We ran r2SCAN meta-GGA on P incorporated on the Se sublattice (site 3 of 7) in Zn₈SSe₇ (P3m1) (1 in every 21 substituted) and found that its substitutional energy is 2.06 eV.